Calculated properties

Calculations on hexagonal Ta<sub>4</sub>B<sub>2</sub>C<sub>3</sub> (P-6m2) with DFT-r2SCAN yield a total magnetic moment per atom of 0.00 μB per atom. Calculations on rhombohedral ZnS (R3m) with DFT-r2SCAN yield a total magnetic moment per atom of 0.00 μB per atom. With DFT-r2SCAN, we obtain for hexagonal Tl<sub>2</sub>Ta<sub>3</sub>C<sub>2</sub> (P6<sub>3</sub>/mmc) a total magnetic moment per atom of 0.00 μB per atom. With DFT-r2SCAN, we obtain for orthorhombic Cu<sub>3</sub>Bi<sub>2</sub>LaO<sub>3</sub>Se<sub>3</sub> (Pmmn) a total magnetic moment per atom of 0.00 μB per atom. With DFT-r2SCAN, we obtain for orthorhombic ordered Ga<sub>0.5</sub>Al<sub>0.5</sub>Sb (Pmm2) a total magnetic moment per atom of 0.00 μB per atom. Calculations on SnIr2Te2S (P21/c) with r2SCAN+rVV10 yield a total magnetic moment per atom of 0.00 μB per atom. With DFT-r2SCAN, we obtain for tetragonal HfPO<sub>3</sub>N (P4<sub>1</sub>) a total magnetic moment per atom of 0.00 μB per atom. Calculations on monoclinic In<sub>7</sub>Cu<sub>8</sub>AcO<sub>16</sub> (C2/m) with DFT-HSE06 yield a total magnetic moment per atom of 0.00 μB per atom.